At the ωB97X-D3(BJ) level, gaseous OF2 (name: oxygen difluoride) shows a Hirshfeld partial charge on oxygen of 0.07 e and a partial charge per F atom (Hirshfeld) of -0.03 e.
According to B2GP-PLYP-D3(BJ)//ωB97X-D3(BJ), the electron-induced heterolysis P(OH)2 → P(OH)⁺ + OH⁻ in the gas phase (remark: not checked against measurements) has a thermodynamic threshold energy at 0 K of 10.67 eV.